Task: estimate the RPBE result for 1T-PtTe₂ (remark: on (0001)).
Answer: PZC (RPBE) -0.50 V and double-layer capacitance (RPBE) 15.1 μF/cm²

Task: estimate the RPBE result for CsPd9Te4 in I4/mcm (remark: on (001)).
Answer: PZC (RPBE) -1.07 V and double-layer capacitance (RPBE) 11.9 μF/cm²

Task: estimate the RPBE result for Pt₇Te₁₃ in P3 (remark: on (0001)).
Answer: PZC (RPBE) -0.41 V and double-layer capacitance (RPBE) 13.7 μF/cm²

Q: What does RPBE give for MgInSi2Te6 in R3 (remark: on (0001))?
A: The PZC (RPBE) is 0.61 V and the double-layer capacitance (RPBE) is 12.9 μF/cm².

Q: What does RPBE give for In3SeS4 in Cm (remark: on (001))?
A: The PZC (RPBE) is 0.77 V and the double-layer capacitance (RPBE) is 8.4 μF/cm².

Task: estimate the RPBE result for CuTe in P4/nmm (remark: on (001)).
Answer: PZC (RPBE) 0.17 V and double-layer capacitance (RPBE) 13.4 μF/cm²

Task: estimate the RPBE result for Sn2O2Br in I4/mmm (face: (0 0 1)) (remark: on (001)).
Answer: PZC (RPBE) 0.32 V and double-layer capacitance (RPBE) 14.1 μF/cm²

Task: estimate the RPBE result for PtTe in R3̄m (remark: on (0001)).
Answer: PZC (RPBE) -0.27 V and double-layer capacitance (RPBE) 13.8 μF/cm²

Q: What does RPBE give for Pd₂Mn₃ in Pmmm (remark: on (110))?
A: The PZC (RPBE) is -0.57 V and the double-layer capacitance (RPBE) is 22.8 μF/cm².